## rhombohedral B4C in R-3m, on the r2SCAN structure
DD-r²SCANH results
calculated E_gap: 2.60 eV
observed: band gap 2.09 eV (boron carbide, exact stoichiometry not stated; later revised value)